Calculated properties

Compound, Space group, Case, Theory, Remark, Result, expt.
(100)-oriented RbAuI3 surface, "C2/m, monoclinic", 11.7 Å film, PBEsol, -, electron affinity (EA) 4.4 eV, -
InAlN2, "I-42d, tetragonal", "neutral N vacancy, 32-atom cell", r2SCAN, -, calculated maximum gap around the Fermi energy 1.880 eV; calculated HOMO-LUMO gap 0.000 eV, "Al0.5In0.5N (alloy, wurtzite, P63mc): optical gap 2.56 eV (film, sputtered on sapphire, degenerate n-type 10^20-10^21 cm-3, Burstein-Moss shifted)"
TaNb4Ru5, "C2/m, monoclinic", -, r2SCAN, -, E_f -0.3 eV atom⁻¹, -
NiCu4, -, "(001) surface slab, about 11 Å thick ({311} on the underlying cubic axes)", PBE, -, calculated band gap 0.0 eV, -
(11-20)-oriented ZrWC surface, "P3m1, trigonal", 7.8 Å film, LDA, -, N(E) within ~0.2 eV of EF 0.711 states/eV per atom, -
CdZn4S4Te, "R3m, rhombohedral", -, SevenNet-l3i5 (machine-learned potential), -, elastic stiffness constant C44 7.70 GPa; Poisson's ratio (Voigt–Reuss–Hill average) 0.387, -
Ni20B6Sn3, "Fm-3m, cubic", "neutral B vacancy, 29-atom cell, from the pure elements", r2SCAN, -, formation enthalpy 1.9 eV, -
In2AlPAs2, Pm, -, PBEsol, -, mean In–neighbor distance (4 nearest neighbors) 2.586 Å, -
Hg2Zn3S4Se, "Cm, monoclinic", -, PBEsol, -, calculated maximum gap around the Fermi energy 0.293 eV; calculated HOMO-LUMO gap 0.293 eV, -
Si2N2O, Cmc21, "C substituting for N, 1 in 12", MACE-MPA-0+D3(BJ) (machine-learned potential), -, substitution energy E_sub 3.0 eV, -
Cd2SSe, "P3m1, trigonal", "neutral S self-interstitial, 36-atom cell", HSE06@PBE, -, calculated maximum gap around the Fermi energy 1.496 eV; calculated HOMO-LUMO gap 1.496 eV, -
SnGeC2, "P3m1, trigonal", "Ga substitutional on Ge (site 2 of 2), 1 in 8", PBE+D3(BJ), doubtful: it includes the strain energy of another functional's geometry, substitution energy E_sub 0.7 eV, -
rock-salt CsF, Fm-3m, "(110) surface, 4.3 Å film", RPBE, doubtful: it includes the strain energy of another functional's geometry, surface energy σ 0.1 J m⁻², -
W2SSe3, "P3m1, trigonal", -, GFN1-xTB (tight binding), -, calculated maximum gap around the Fermi energy 1.402 eV; calculated HOMO-LUMO gap 1.402 eV, -
GaSe, -, "neutral Ga vacancy in a sheet, 36-atom cell", PBEsol+D3, doubtful, work function 5.6 eV, -
(001)-oriented wolframite-type ScTaO4 surface, "P2/c, monoclinic", 7.6 Å film, PBEsol, -, ionization potential 6.3 eV, -
SnGeSb2Se2Te3, "Cm, monoclinic", -, PBEsol, -, closest atom–atom distance 2.610 Å, -
RbKNb2O6, P4/mmm, -, MACE-MPA-0 (machine-learned potential), -, average volume per atom 14 Å^3/atom, -
(010)-oriented Ga2AlNAs2 surface, "Imm2, orthorhombic", 5.7 Å film, optB88-vdW, doubtful: it includes the strain energy of another functional's geometry, surface energy σ 0.8 J m⁻², -
AlGa5As6, "Cm, monoclinic", -, PBE, -, compression modulus 64 GPa, -
α-ZrSi, Pnma, "(001) surface, 7.9 Å film", LDA, -, work function 4.1 eV, -
ScInAl2O6, R3, -, PBEsol, -, unit cell dimension a 5.114 Å; lattice parameter c 13.29 Å, -
Al4As3P, P-43m, -, GW (G0W0 from PBEsol), -, calculated band gap 1.9 eV, -
WS3, "P4/ncc, tetragonal", -, r2SCAN+D3(BJ), -, average volume per atom 24 Å^3/atom, -